Calculations on Ti4ZnN3 (P63/mmc, no. 194) with r2SCAN meta-GGA yield a phonon cutoff energy of 76 meV.
With PBEsol on HSE06 bands, we obtain for electron transport in zincblende MgSe a phonon cutoff energy of 43 meV.
Calculations on CuIr2Ca2 (Immm, no. 71) with r2SCAN meta-GGA yield a phonon cutoff energy of 30 meV.
Calculations on ε-Cu3Sn (Pmmn) with r2SCAN meta-GGA yield a phonon cutoff energy of 28 meV.
With r2SCAN meta-GGA, we obtain for Ta2AlC MAX phase (P63/mmc) a phonon cutoff energy of 86 meV.
With r2SCAN meta-GGA, we obtain for CrB-type TaB a phonon cutoff energy of 84 meV.
With PBEsol on HSE06 bands + SOC, we obtain for electron transport in stibnite Sb2S3 (Pnma, no. 62) a phonon cutoff energy of 42 meV.
Calculations on CsCl-type ZnYb with PBEsol + SOC yield a phonon cutoff energy of 17 meV.
Calculations on Rh2GeAs (Pmc21, no. 26) with r2SCAN meta-GGA yield a phonon cutoff energy of 35 meV.
With r2SCAN meta-GGA, we obtain for ScGe2 (Cmcm) a phonon cutoff energy of 34 meV.
With r2SCAN meta-GGA, we obtain for Co2YSi2 (I4/mmm, no. 139) a phonon cutoff energy of 50 meV.
Calculations on Zn2AuRhBa4 (P-6m2, no. 187) with PBEsol + SOC yield a phonon cutoff energy of 22 meV.
With r2SCAN meta-GGA, we obtain for Ni2HfSi2 (I4/mmm, no. 139) a phonon cutoff energy of 64 meV.
With r2SCAN meta-GGA, we obtain for η2-CuAl (C2/m) a phonon cutoff energy of 50 meV.
With r2SCAN meta-GGA, we obtain for TmPtAl (Pnma) a phonon cutoff energy of 38 meV.
Calculations on PtSrSi3 (I4mm, no. 107) with r2SCAN meta-GGA yield a phonon cutoff energy of 48 meV.
With r2SCAN meta-GGA, we obtain for Al2Pd2La (P4/nmm, no. 129) a phonon cutoff energy of 37 meV.
Calculations on Ca3Zn3Al (Cmcm) with r2SCAN meta-GGA yield a phonon cutoff energy of 36 meV.
With r2SCAN meta-GGA, we obtain for AlB2-type TaB2 a phonon cutoff energy of 100 meV.
With r2SCAN meta-GGA, we obtain for Zr2CN (R-3m) a phonon cutoff energy of 79 meV.
With r2SCAN meta-GGA, we obtain for Ca3Al2Ge2 (Immm) a phonon cutoff energy of 52 meV.
With PBEsol on HSE06 bands, we obtain for electron transport in Zn4SeS3 (P-43m, no. 215) a phonon cutoff energy of 41 meV.
With r2SCAN meta-GGA, we obtain for Ni4ErB (P6/mmm, no. 191) a phonon cutoff energy of 81 meV.
With PBEsol + SOC, we obtain for L10 AuAg a phonon cutoff energy of 22 meV.